{"formula": "indium zinc oxide (amorphous, 2 In per 1 Zn)", "case": "O atom (of a hydroxyl; neighbours In at 2.18 Å (which has 5 O), In at 2.30 Å (6 O), In at 2.63 Å (6 O); H at 0.978 Å; 0.98 Å from the defect) at interstitial H (charge +1; as a hydroxyl; nearest metals Zn at 2.7 Å, In at 2.7 Å, In at 2.9 Å, Zn at 3.0 Å and In at 3.2 Å)", "xc": "r2SCAN with a full core hole", "remark": "such values missed their lab check; a learned potential made the glass", "O K-edge absorption onset shift relative to the same atom without the defect [eV]": 1.94, "ΔE_centroid (O K-edge XAS, relative to the same atom without the defect) [eV]": 0.86}
{"formula": "Ru(0001) with no preadsorbed species", "case": "band of the antisymmetric deformation of CH3 bonded to C (4 modes per cell) at the reacting site after the step ZnEt2 → ZnEt* + Et*, 1.0 nm² surface cell", "xc": "rev-vdW-DF2", "remark": "not checked against measurements; the product may have lower forms", "infrared intensity I⊥ (per cell, field perpendicular to the surface plane) [km/mol]": 2.0}
{"formula": "Cl2 adsorbed on amorphous HfO2 with 6.7 F per nm²", "case": "coverage 0.84 × 10¹⁴ cm⁻², molecular state", "xc": "r2SCAN+rVV10", "remark": "not checked against measurements; one small patch, and a learned potential made the glass; the surface is metastable, as it has a lower form", "energy of adsorption, negative when adsorption is favorable [eV]": -0.67}
{"formula": "Gd-doped antipolar orthorhombic Pbca HfO2 with 6.25% Gd on the cation sites and 1.56% charge-compensating O vacancies on the O sites", "case": "Hf30Gd2O63 SQS supercell, one configuration, matched to the polar phase's (111) plane at -2% biaxial strain, own lowest-energy orientation", "xc": "r2SCAN", "remark": "not checked against measurements", "shortest pseudocubic lattice parameter [Å]": 5.014, "intermediate pseudo-cubic cell parameter [Å]": 5.056, "longest pseudocubic axis [Å]": 5.202}
{"formula": "hydroxylated α-Al2O3(0001) with a bridging OH density of 15.3 nm⁻²", "case": "band of the Mo-O stretch of OH bonded to Mo (one mode per cell) at the reacting site after the step O-MoCl4* + H2O → O-MoCl3(OH)* + HCl (earlier: MoCl5 binds at O-H and loses Cl as HCl), 1.4 nm² surface cell", "xc": "PBEsol", "remark": "the product may have lower forms", "mean length of the bonds involved in the stretch [Å]": 1.923}
{"formula": "diamond cubic Si", "sg": "Fd-3m", "case": "Sb on Si's site next to interstitial Si, net spin 0 μB at charge +1 and 1 μB at charge 0, in a metastable form at charge +1 and 0", "xc": "r2SCAN", "remark": "such values missed their lab check", "luminescence band width at 0 K for capture of an electron by the defect with charge +1 [eV]": 0.07, "PL FWHM (0 K, hole capture, initial charge 0) [eV]": 0.08}
{"formula": "interstitial Ti in amorphous HfO2", "case": "εF = Eg/2, referenced to the VBM", "xc": "HSE06 on r2SCAN geometries", "remark": "not checked against measurements; a learned potential made the glass", "preferred charge state [e]": 4}
{"formula": "C2H2 adsorbed on Al-terminated θ-CuAl2(001) precovered with 5.5 N per nm²", "case": "1.46 nm² cell", "xc": "rev-vdW-DF2", "remark": "the surface itself rearranges; the layer rearranges into a higher form than its reference, and a lower one may exist; an adsorbed state may be short-lived", "shortest interfacial C–Al bond, adsorbate C to surface Al [Å]": 2.00, "longest C-H bond length in the adsorbate [Å]": 1.11, "intramolecular C–C bond length of the adsorbed species [Å]": 1.39}
{"formula": "a-SiO2 on a-InGaZnO4", "case": "O atom (bonded to 1 Si at 1.63 Å and 2 In at 2.19 to 2.44 Å; 3.4 Å from the defect's centre; 1.8 Å into the amorphous InGaZnO4 from the interface) at an O vacancy with added N (charge -1; 1.3 Å into the amorphous InGaZnO4 from the interface) in a stack", "xc": "HSE06 ΔSCF", "remark": "atoms' shifts narrowly missed their lab check; one small model of the interface", "O 1s core-level shift with respect to the mean binding energy in the interior of a-InGaZnO4 without the defect [eV]": -0.72}
{"formula": "interstitial Mg in amorphous Y2O3", "case": "q = +2, midgap Fermi level, mean over the most stable site in each supercell", "xc": "r2SCAN", "remark": "not checked against measurements; a learned potential made the glass", "heat of solution relative to bulk Mg [eV]": -2.82, "solution energy relative to an isolated Mg atom [eV]": -4.53}
{"formula": "Nb", "sg": "Im-3m", "case": "interstitial He at the coherent twin boundary on (112), after sliding sideways from the ideal structure", "xc": "RPBE on r2SCAN geometries", "remark": "not checked against measurements; may not be converged with the cell's size", "segregation energy on the site near the fault that is lowest in r2SCAN but not in this method, negative if bound [eV]": 0.064}
{"formula": "HfF4(100) surface with one added formula unit of HfF4", "case": "reaction HfH4* → HfH4(g) at the added Hf atom (originally bonded to 6 F), 1.52 nm² supercell", "xc": "HSE06-D3(BJ)//r2SCAN+rVV10", "remark": "not checked against measurements", "E_des of the etch product [eV]": 3.87}
{"formula": "initially clean m-ZrO2(001) after O → 2 Br exchange at 5.6 O/nm² (rearranged structure)", "case": "removal of one surface atom as ZrBr4(g), 1.07 nm² supercell", "xc": "r2SCAN+rVV10", "remark": "not checked against measurements; a rebuilt layer, which a real surface needn't reach; an upper bound", "energy required for removal at the least strongly held site found, any ligands being taken from the surface [eV]": 2.30}
{"formula": "the reaction AlH(CH3)2* → Al(CH3)2* + H* on Al/Rh-terminated RhAl(110) precovered with 3.0 CH2CHCH2 per nm²", "case": "1.01 nm² cell", "xc": "rev-vdW-DF2", "remark": "this method puts whole depositions too far uphill", "reaction energy relative to isolated adsorbed species, without coadsorbate interactions [eV]": -0.15}
{"formula": "bond scission in adsorbed CH3CH2CH2CH yielding CH3CH2CH2C* + H* on the Si/Ti-terminated (131) plane of the C54 polymorph of TiSi2 (Miller indices for a < b < c)", "xc": "rev-vdW-DF2", "remark": "not checked against measurements", "reaction energy relative to isolated adsorbed species, without coadsorbate interactions [eV]": 0.19}
{"formula": "NH2/NH-terminated β-Si3N4(0001) (6.0 and 6.0 nm⁻², respectively)", "case": "reaction N-SiH3* + N2H4 → N-SiH2(NHNH2)* + H2 (co-reactant's ligand exchange; following N-H* + SiH3(NiPr2) → N-SiH3* + HNiPr2; the grafted Si is bonded to one NH of the surface), cell area 1.50 nm²", "xc": "HSE06-D3(BJ)//r2SCAN+rVV10", "computed energy gap of the unreacted thin slab including surface states [eV]": 4.34, "vacuum-referenced highest occupied level of the unreacted slab [eV]": -5.15, "pre-reaction slab LUMO (vs. vacuum) [eV]": -0.81, "computed thin-slab Eg including surface states after reaction and desorption of any gaseous byproduct [eV]": 4.36, "highest occupied orbital energy E_HOMO of the reacted slab (vacuum level at zero, any gaseous product desorbed) [eV]": -5.21, "slab LUMO energy relative to vacuum after the reaction step (any gaseous product removed) [eV]": -0.85}
{"formula": "Dy2O3", "sg": "Ia-3", "case": "Cd on Dy's site, on the 8a site with 6 O neighbours at a mean 2.28 Å", "xc": "DD-RSH-CAM", "remark": "a charge may not be stable; the host's gap may be too wide; this method missed its lab check; 4f levels left out", "(-/3-) thermodynamic transition level above the valence band edge [eV]": 6.52, "(-/3-) thermodynamic transition level below the conduction band edge [eV]": 0.21}
{"formula": "an O vacancy near the interface of orthorhombic HfO2(100) on amorphous SiO2", "case": "0.6 Å into the amorphous SiO2 from interface 1, at a site bonded to 1 Hf + 1 Si", "xc": "HSE06", "remark": "one site in one model; this method missed its lab check", "effective correlation energy U_eff at charge state +1 [eV]": -1.37, "effective correlation energy U_eff at charge state 0 [eV]": 2.87}
{"formula": "NiAl3", "sg": "Pnma, No. 62", "case": "(001) slab, cementite-type structure, axes c < a < b, 19.0 Å slab, relaxed in the 1×1 cell, cut between atomic planes 1.10 Å apart, with Al outermost on both sides, for the outermost Al atom", "xc": "r2SCAN", "vertical shift from the bulk lattice site (positive towards the vacuum) [Å]": -0.25, "in-plane displacement from the bulk position [Å]": 0.07, "Bader effective charge Q [e]": 0.96, "nearest Al–Ni separation [Å]": 2.385}
{"formula": "bare (111)-oriented nickel surface", "case": "ordered monolayer of the carboxylic acid C13H10O2 (R-COOH → RCOO* + ½ H2, R = biphenyl-4-yl), 1-molecule cell, 3.21 molecules/nm²", "xc": "BEEF-vdW on rev-vdW-DF2 geometries", "remark": "not checked against measurements; uncertain by about 0.2 μB", "ΔM_spin of the FM slab upon adsorption [μB per molecule]": 0.1}
{"formula": "amorphous In-Ga-Zn oxide (In:Ga:Zn = 2:1:3)", "case": "In atom (bonded to 4 O; 3.90 Å from the defect) at an O vacancy (charge 0; the missing O was bonded to 3 In; nearest metals In at 1.9 Å, In at 2.0 Å, In at 2.6 Å, Ga at 2.7 Å and Ga at 3.2 Å)", "xc": "LAK on r2SCAN geometries", "remark": "such values missed their lab check, which had only other elements; a learned potential made the glass", "quadrupole coupling constant C_Q of ¹¹⁵In [MHz]": -117}
{"formula": "amorphous GeSe", "case": "reaction Ge-Ge + CH3OH → Ge-OCH3 + H-Ge of one molecule with one Ge-Ge bond, at one 2.52 Å bond picked for a low transition state and for a low product, with the attacked Ge bonded to 3 Se and 1 Ge, and the leaving Ge to 2 Se and 2 Ge at angles of 96°, 102° and 140° to the bond, at the transition state", "xc": "r2SCAN+rVV10", "remark": "a learned potential made the glass; other bonds change too; a higher saddle may lie on the way", "imaginary-mode wavenumber with the rest of the host held rigid [1/cm]": 814, "distance between the attacked and leaving Ge atoms [Å]": 3.99, "r(Ge_attacked–O_molecule) [Å]": 1.86, "r(O_mol···H_transferred) [Å]": 1.30, "Ge···H distance (leaving atom to transferred atom) [Å]": 1.68}
{"formula": "gallium zinc oxide (amorphous, 1 Ga per 1 Zn)", "case": "Ga atom (bonded to 4 O; 3.06 Å from the defect) at interstitial H (charge -1; as H on metal; nearest metals Ga at 1.5 Å, Zn at 2.8 Å, Zn at 2.9 Å, Ga at 3.1 Å and Ga at 3.2 Å)", "xc": "LAK on r2SCAN geometries", "remark": "such values missed their lab check; a learned potential made the glass; usually not the lowest form at this charge", "⁷¹Ga quadrupole coupling C_Q (eQV_zz/h) [MHz]": -21.0}
{"formula": "bare (110)-oriented molybdenum surface", "case": "Al atom (bonded to C and 2 Cl, and to 2 Mo of the surface) of intact adsorbed AlMeCl2, surface coverage 0.89 nm⁻²", "xc": "PBEsol ΔSCF on r2SCAN+rVV10 geometries", "remark": "its lab check passed, but had no case like this; its calibration, in a metal, may not carry over; at best metastable, as a reacted form is lower", "Al 2p3/2 binding energy (referenced to the Fermi level, calibrated to one measured line) [eV]": 73.17}